Calculated properties

formula & system & theory & remark & Si 2p XPS chemical shift relative to the average binding energy inside defect-free Si$_{0.75}$Ge$_{0.25}$ [eV] \\
\hline
SiO$_{2}$ on (110)-oriented Si$_{0.75}$Ge$_{0.25}$ strained to match the silicon lattice & Si atom (bonded to 3 O at 1.62 to 1.64 Å and 1 Si at 2.41 Å; 1.2 Å from the defect's centre; 4.0 Å into the amorphous SiO2 from the interface) at an O vacancy (charge 0; 3.4 Å into the amorphous SiO2 from the interface) in a stack & r2SCAN ΔSCF on HSE06 geometries & atoms' shifts narrowly missed their lab check; one small model of the interface; the frozen core made Si's shifts 12% too large in test molecules; includes this model's interface dipole & 3.36 \\